First-principles data

## Nb self-diffusion along the Σ5 (310)[001] symmetric tilt grain boundary in bcc Nb
r2SCAN results
remark: this method missed its lab check; may depend on the cell's width
Nb SIA migration energy along [1-30]: 1.23 eV